First-principles data

compound  symmetry  case  method  surface energy γ [J/m2]
PuRh₃  Pm3̄m  (111) surface plane, thickness t = 6.8 Å  DFT (LDA)  2.25